{"formula": "an adlayer of atomic H on Rh(100)", "case": "1.16 nm² cell", "xc": "rev-vdW-DF2", "work function Φ at 16.3 nm⁻² [eV]": 5.67, "mean Bader partial charge summed over each adsorbate, at 16.3 adsorbates per square nanometer [e]": -0.11, "work function Φ at 21.5 nm⁻² [eV]": 5.50, "mean Bader partial charge summed over each adsorbate, at 21.5 adsorbates per square nanometer [e]": -0.07, "work function Φ at 23.2 nm⁻² [eV]": 5.37, "mean Bader partial charge summed over each adsorbate, at 23.2 adsorbates per square nanometer [e]": -0.06}